Ni3Si (I4/mmm), neutral Si vacancy (VSi), 32-atom supercell / LDA (remark: doubtful: the average over energy may be far from the value at the Fermi level itself, and can even change the other way) / electronic DOS in a window of about ±0.4 eV centered on the Fermi energy: 0.980 states/eV per atom
In4SSe2Te3 (Cm) / r2SCAN+D3(BJ) / electronic DOS in a window of about ±0.4 eV centered on the Fermi energy: 0.118 states/eV per atom
Y3AuAl3Si2 (P31m), neutral interstitial Si (Si_i), 27-atom supercell / rMS-RPBEl / electronic DOS in a window of about ±0.4 eV centered on the Fermi energy: 0.399 states/eV per atom
Ca2Pt7CuP3 (I-4m2), neutral interstitial Cu (Cu_i), 26-atom supercell / OFR2 / electronic DOS in a window of about ±0.4 eV centered on the Fermi energy: 0.418 states/eV per atom
Yb3Pd4 (R-3) / SCAN+rVV10 / electronic DOS in a window of about ±0.4 eV centered on the Fermi energy: 0.351 states/eV per atom
LaScIn (P4/nmm) / r2SCAN / electronic DOS in a window of about ±0.4 eV centered on the Fermi energy: 1.151 states/eV per atom
V2CoNi2Si4 (P3m1) / PBEsol / electronic DOS in a window of about ±0.4 eV centered on the Fermi energy: 0.673 states/eV per atom / spin polarization near E_F: 15.92 % / maximum site-projected spin moment: 0.529 μ_B
Heusler-type Mn3Si, Ir dopant on a Mn site (IrMn) (next to 8 Mn), 16.7% Ir doping / PBEsol / electronic DOS in a window of about ±0.4 eV centered on the Fermi energy: 0.948 states/eV per atom / spin polarization near E_F: 4.06 % / net μ_spin per cell: 6.873 μ_B / maximum site-projected spin moment: 1.556 μ_B
B2 CoAl / MS-PBEl / electronic DOS in a window of about ±0.4 eV centered on the Fermi energy: 0.440 states/eV per atom
Pd2Cd3In3 (Amm2) / PBEsol (remark: doubtful: it relaxed to a cell whose proportions differ from the given one's by over 8%) / electronic DOS in a window of about ±0.4 eV centered on the Fermi energy: 0.302 states/eV per atom / excess enthalpy over a mechanical mixture of Cmcm PdIn3 and Cmcm PdCd3: -10.51 meV atom⁻¹
SrIr2In2 (P4/nmm), neutral In antisite on the Ir site (InIr) (4-fold site), 30-atom supercell / PBEsol / electronic DOS in a window of about ±0.4 eV centered on the Fermi energy: 0.472 states/eV per atom
Ti4MnSe8 (R-3m) / r2SCAN / electronic DOS in a window of about ±0.4 eV centered on the Fermi energy: 0.489 states/eV per atom / spin polarization near E_F: -8.91 % / maximum site-projected spin moment: 4.137 μ_B